First-principles data

We ran DFT-r2SCAN on interstitial H near the interface of Si3N4 with Al0.25Ga0.75N of either polarity (in amorphous Si3N4, 0.1 Å from interface 2 with N-face Al0.25Ga0.75N(000-1), bonded to 1 N in charge state +1 and to 1 Si in charge state -1) (remark: one site in one model; a metastable level in HSE06; includes a wider rearrangement of the stack; the H stays a proton, with its electrons on the stack's own atoms; its depth differs with its charge; the same calculation in HSE06 missed its lab check) and found that its defect transition level (0/-1) above EV of Al0.25Ga0.75N is 1.71 eV.

We ran HISS on a Ga dangling bond (backed by three N) with Mg in place of the Ga near the interface of SiO2 on the polar faces of Al0.25Ga0.75N (0.6 Å into the Al0.25Ga0.75N from interface 1, the metal face, (0001), of Al0.25Ga0.75N against SiO2) (remark: one site in one model; includes a wider rearrangement of the stack; a broken-symmetry spin state; its depth differs with its charge; the same calculation in HSE06 missed its lab check) and found that its defect transition level (+2/0) above EV of Al0.25Ga0.75N is 0.43 eV.